First-principles data

DFT (r2SCAN) predicts that orthorhombic Sc2TiRh3 in #65 (remark: metallic, and in good metals electrons carry most of the heat) has a bulk-to-shear modulus ratio of 5.99, a vl of 5.01 km/s, a vt of 1.85 km/s, a mean acoustic wave velocity of 2.10 km/s, a Debye temperature TD of 248 K and a κ_min of 0.76 W/m·K.